Calculated properties

DFT (r2SCAN) gives the Σ13 (510)[001] symmetric tilt grain boundary in bcc Nb a d_min(Nb-Nb) of 2.61 Å.